First-principles data

When the reaction SiH2(NEt2)2 → SiH(NEt2)2* + H* (SiH2(NEt2)2 = bis(diethylamino)silane) at a full inhibitor layer of aniline (bound by aniline → C6H6N* + ½ H2; 2.0 per nm²), less one molecule per cell, on W(110) (clean surface) (1.48 nm² of surface per supercell) is calculated with r2SCAN+rVV10, the reacting Si-H distance at the transition state is 2.18 Å, the reacting Si-W distance at the transition state is 2.48 Å and the reacting H-W distance at the transition state is 1.77 Å.